DFT results

| crystal | system | theory | remark | ⁶⁷Zn C_Q [MHz] | quadrupolar asymmetry |
|---|---|---|---|---|---|
| low-density amorphous InGaZnO4 (5.24 g/cm³) | Zn atom (bonded to 4 O; 2.71 Å from the defect) at an O vacancy holding one H (charge +1; as H on metal; the missing O was bonded to 1 In, 1 Ga and 1 Zn; nearest metals Zn at 1.9 Å, In at 2.2 Å, Zn at 2.7 Å, Ga at 2.9 Å and In at 3.2 Å) | DFT (r2SCAN) | such values missed their lab check; a learned potential made the glass | 21.1 | 0.45 |